First-principles data

With r²SCAN+rVV10, we obtain for ordered In<sub>0.5</sub>Al<sub>0.5</sub>Cl<sub>2</sub> (#62) a hole eff. mass (a direction) of 1.1 m0, a hole effective mass along the b axis of 4.0 m0 and a m*<sub>h</sub>,∥c of 4.1 m0.

With r²SCAN+rVV10, we obtain for Tl<sub>3</sub>Pu<sub>2</sub>SbSe<sub>6</sub> (#12) an effective mass of holes at 12° to the bc-plane normal of 1.5 m0, a hole effective mass along the b axis of 4.8 m0 and a hole eff. mass (12° from c) of 4.9 m0.

Calculations on CsYFeCl6 (C2) with r²SCAN+U+rVV10 yield a hole eff. mass (a direction) of 14 m0.

With r2SCAN, we obtain for RbEuO<sub>2</sub> (#166) a hole effective mass in the ab plane of 1.4 m0 and a m*<sub>h</sub>,∥c of 27 m0.

Calculations on TlSb<sub>4</sub>F<sub>13</sub> (#82) with r2SCAN yield a hole effective mass in the ab plane of 6.7 m0 and a m*<sub>h</sub>,∥c of 5.4 m0.

Calculations on Cs<sub>2</sub>PoS<sub>2</sub> (#36) with r²SCAN+rVV10 yield a m*<sub>h</sub>,∥c of 0.97 m0, a hole eff. mass (a direction) of 1.5 m0 and a hole effective mass along the b axis of 4.9 m0.

Calculations on CaSc<sub>2</sub>Te<sub>4</sub> (#10) with r²SCAN+rVV10 yield a hole eff. mass (a direction) of 0.20 m0, a hole effective mass along the b axis of 0.35 m0 and a hole effective mass perpendicular to the ab plane of 1.1 m0.

Calculations on TlZrTaO<sub>6</sub> (#102) with r2SCAN yield a hole effective mass in the ab plane of 2.1 m0 and a m*<sub>h</sub>,∥c of 2.5 m0.

With r2SCAN, we obtain for CsCuHfS<sub>3</sub> (#63) a hole eff. mass (a direction) of 0.34 m0, a m*<sub>h</sub>,∥c of 0.87 m0 and a hole effective mass along the b axis of 36 m0.

With r2SCAN, we obtain for hemisodium phosphate (#14) a m* of holes at 10° from the a-axis of 17 m0, a hole effective mass along the b axis of 18 m0 and a m* of holes at 10° from the normal to (001) of 34 m0.

Calculations on ScVIr<sub>2</sub>Sb<sub>2</sub> (#31) with r2SCAN yield a hole eff. mass (a direction) of 0.42 m0 and a m*<sub>h</sub>,∥c of 0.92 m0.

With r2SCAN, we obtain for Ag<sub>2</sub>ZnSiO<sub>4</sub> (#82) a hole effective mass in the ab plane of 2.5 m0 and a m*<sub>h</sub>,∥c of 6.4 m0.

With r²SCAN+rVV10, we obtain for Ca<sub>2</sub>ZnBi<sub>2</sub> (#36) a m*<sub>h</sub>,∥c of 0.12 m0, a hole effective mass along the b axis of 0.33 m0 and a hole eff. mass (a direction) of 0.64 m0.

With r²SCAN+U, we obtain for K2PbUCl8 (P2/m) a hole effective mass along the b axis of 1.5 m0 and a hole effective mass along a direction 2° from [101] of 1.7 m0.

With r²SCAN+rVV10, we obtain for BaAs (#71) a hole eff. mass (a direction) of 0.40 m0, a m*<sub>h</sub>,∥c of 0.55 m0 and a hole effective mass along the b axis of 0.76 m0.

With r²SCAN+rVV10, we obtain for C<sub>2</sub>H<sub>3</sub>CuN<sub>4</sub> (#14) a hole effective mass along the b axis of 2.4 m0 and a m*<sub>h</sub>,∥c of 2.8 m0.